Simulation summary

Ca3Al2P4 (C2/c), Al on Ca's site, site 4e at 0 0.1 0.25
functional: r²SCAN with HSE06 band edges
zero-phonon energy for hole capture at a centre of charge 0: 1.28 eV
Franck-Condon shift d_FC for capture of a hole by a center of charge 0: 0.35 eV
average phonon energy ⟨ħω⟩ for hole trapping at a defect of charge 0: 31 meV
Huang–Rhys factor S (lower bound, hole capture, q = 0): 11.1
classical barrier for nonradiative hole capture in charge state 0: 0.63 eV
free-to-bound emission peak (radiative hole capture, initial q = 0): 0.94 eV

AsSbSe3 (Pnma, #62), Se-on-Sb antisite defect
functional: r²SCAN+rVV10 with HSE06 band edges
zero-phonon energy for hole capture at a centre of charge 0: 0.55 eV
Franck-Condon shift d_FC for capture of a hole by a center of charge 0: 0.20 eV
average phonon energy ⟨ħω⟩ for hole trapping at a defect of charge 0: 10 meV
Huang–Rhys factor S (lower bound, hole capture, q = 0): 20.2
classical barrier for nonradiative hole capture in charge state 0: 0.14 eV
free-to-bound emission peak (radiative hole capture, initial q = 0): 0.34 eV